With rev-vdW-DF2//r2SCAN+rVV10, we obtain for the reaction O-[C4H12NSi]* + MoO2Cl2 → O-MoOCl2(O[C4H12NSi])* at a full inhibitor layer of bis(dimethylamino)dimethylsilane (bound by SiMe2(NMe2)2 + H* → SiC4H12N* + C2H7N; 2.1 per nm²) on amorphous SiO2 surface with an OH density of 4.1 nm⁻² (1.45 nm² periodic slab model) (remark: not checked against measurements; one patch of a glass that a learned potential made; the slab has a lower form) a transition-state energy (relative to the separated reactants) of 1.25 eV, an activation barrier (from the adsorbed state) of 2.00 eV and a reaction energy (from the separated reactants to the adsorbed products) of -0.20 eV.